{"formula": "α-cristobalite SiO2(101) with 4.9 single silanols per nm²", "case": "band of the antisymmetric C-H stretch of CH2 bonded to C and O (the higher in wavenumber of 2 such; one mode per cell) at the reacting site after the step O-HfCl3* + glycol → O-HfCl2(OCH2CH2OH)* + HCl (earlier: HfCl4 binds at O-H and loses Cl as HCl), 1.6 nm² cell", "xc": "GGA-PBEsol", "remark": "not checked against measurements; another conformer than in r2SCAN+rVV10; the product may have lower forms", "infrared intensity I⊥ (per cell, field perpendicular to the surface plane) [km/mol]": 0.4}